Simulation summary

When Mg4PdPt15 (space group P4/mmm) is calculated with DFT (r2SCAN), the absorption of a small sphere in water (400 to 700 nm) is 14 μm²/μm³ and the absorption of a small sphere in water (700 to 1350 nm) is 3.0 μm²/μm³.

When Sr2Cu4AuSb3 (space group P-4m2, no. 115) is calculated with DFT (r2SCAN), the absorption of a small sphere in water (400 to 700 nm) is 17 μm²/μm³ and the absorption of a small sphere in water (700 to 1350 nm) is 8.0 μm²/μm³.

We ran r2SCAN+rVV10 on PdTe2Se4 (space group Cmmm, no. 65) and found that its absorption of a small sphere in water (400 to 700 nm) is 15 μm²/μm³ and its absorption of a small sphere in water (700 to 1350 nm) is 2.4 μm²/μm³.

When perovskite LaNiO3 (space group R-3c, no. 167) is calculated with r2SCAN+U, the absorption of a small sphere in water (400 to 700 nm) is 17 μm²/μm³ and the absorption of a small sphere in water (700 to 1350 nm) is 17 μm²/μm³.

When Sr2RhPt3Bi4 (space group P-4m2, no. 115) is calculated with r2SCAN+rVV10, the absorption of a small sphere in water (400 to 700 nm) is 22 μm²/μm³ and the absorption of a small sphere in water (700 to 1350 nm) is 7.5 μm²/μm³.

We ran DFT (r2SCAN) on Ca3Pd4P4 (space group Immm, no. 71) and found that its absorption of a small sphere in water (400 to 700 nm) is 20 μm²/μm³ and its absorption of a small sphere in water (700 to 1350 nm) is 12 μm²/μm³.

When SrCaSn6 (space group R-3m, no. 166) is calculated with DFT (r2SCAN), the absorption of a small sphere in water (400 to 700 nm) is 12 μm²/μm³ and the absorption of a small sphere in water (700 to 1350 nm) is 2.8 μm²/μm³.

When Li2Sn (space group Cmcm, no. 63) is calculated with DFT (r2SCAN), the absorption of a small sphere in water (400 to 700 nm) is 11 μm²/μm³ and the absorption of a small sphere in water (700 to 1350 nm) is 3.3 μm²/μm³.

We ran DFT (r2SCAN) on CoPdSb (space group P4/nmm, no. 129) and found that its absorption of a small sphere in water (400 to 700 nm) is 17 μm²/μm³ and its absorption of a small sphere in water (700 to 1350 nm) is 4.3 μm²/μm³.

We ran DFT (r2SCAN) on Zr4Os2N (space group Fd-3m, no. 227) and found that its absorption of a small sphere in water (400 to 700 nm) is 12 μm²/μm³ and its absorption of a small sphere in water (700 to 1350 nm) is 3.7 μm²/μm³.

When PdZnInGa (space group Cm) is calculated with DFT (r2SCAN), the absorption of a small sphere in water (400 to 700 nm) is 13 μm²/μm³ and the absorption of a small sphere in water (700 to 1350 nm) is 3.9 μm²/μm³.

When Nb5Ni (space group Cmmm, no. 65) is calculated with DFT (r2SCAN), the absorption of a small sphere in water (400 to 700 nm) is 11 μm²/μm³ and the absorption of a small sphere in water (700 to 1350 nm) is 2.3 μm²/μm³.

We ran DFT (r2SCAN) on AgZn4Al7 (space group P-3m1, no. 164) and found that its absorption of a small sphere in water (400 to 700 nm) is 4.5 μm²/μm³ and its absorption of a small sphere in water (700 to 1350 nm) is 1.1 μm²/μm³.

We ran DFT (r2SCAN) on La3Ir2Zn9 (space group Immm, no. 71) and found that its absorption of a small sphere in water (400 to 700 nm) is 18 μm²/μm³ and its absorption of a small sphere in water (700 to 1350 nm) is 4.9 μm²/μm³.

When SrAu3Al3 (space group P21/m) is calculated with DFT (r2SCAN), the absorption of a small sphere in water (400 to 700 nm) is 20 μm²/μm³ and the absorption of a small sphere in water (700 to 1350 nm) is 4.0 μm²/μm³.

We ran DFT (r2SCAN) on Cu6ScO8Cl (space group Fm-3m, no. 225) and found that its absorption of a small sphere in water (400 to 700 nm) is 17 μm²/μm³ and its absorption of a small sphere in water (700 to 1350 nm) is 7.7 μm²/μm³.

When Zr5Ru4Pt (space group P4/mmm, no. 123) is calculated with DFT (r2SCAN), the absorption of a small sphere in water (400 to 700 nm) is 12 μm²/μm³ and the absorption of a small sphere in water (700 to 1350 nm) is 5.4 μm²/μm³.

When TbHg (space group Pm-3m, no. 221) is calculated with DFT (r2SCAN), the absorption of a small sphere in water (400 to 700 nm) is 16 μm²/μm³ and the absorption of a small sphere in water (700 to 1350 nm) is 7.0 μm²/μm³.

When Rh3Te2 (space group P21/m, no. 11) is calculated with DFT (r2SCAN), the absorption of a small sphere in water (400 to 700 nm) is 17 μm²/μm³ and the absorption of a small sphere in water (700 to 1350 nm) is 3.9 μm²/μm³.

We ran DFT (r2SCAN) on YMgSi2 (space group I41/amd, no. 141) and found that its absorption of a small sphere in water (400 to 700 nm) is 13 μm²/μm³ and its absorption of a small sphere in water (700 to 1350 nm) is 5.3 μm²/μm³.

When CaRuGe3 (space group I4mm, no. 107) is calculated with DFT (r2SCAN), the absorption of a small sphere in water (400 to 700 nm) is 19 μm²/μm³ and the absorption of a small sphere in water (700 to 1350 nm) is 4.5 μm²/μm³.

We ran DFT (r2SCAN) on Hf3In (space group I4/mmm, no. 139) and found that its absorption of a small sphere in water (400 to 700 nm) is 15 μm²/μm³ and its absorption of a small sphere in water (700 to 1350 nm) is 5.1 μm²/μm³.

When Sc5In3 (space group P63/mcm) is calculated with DFT (r2SCAN), the absorption of a small sphere in water (400 to 700 nm) is 24 μm²/μm³ and the absorption of a small sphere in water (700 to 1350 nm) is 5.5 μm²/μm³.

We ran DFT (r2SCAN) on LiPd3Al (space group Cmcm) and found that its absorption of a small sphere in water (400 to 700 nm) is 23 μm²/μm³ and its absorption of a small sphere in water (700 to 1350 nm) is 4.6 μm²/μm³.